Crystal & Space group & System & Theory & DOS near E_F (about ±0.4 eV) [states/eV per atom] \\
\hline
Hf5Pt3 & P63/mcm & neutral antisite hafnium on the platinum sublattice (Hf_Pt), 32-atom cell & HSE06 & 0.576 \\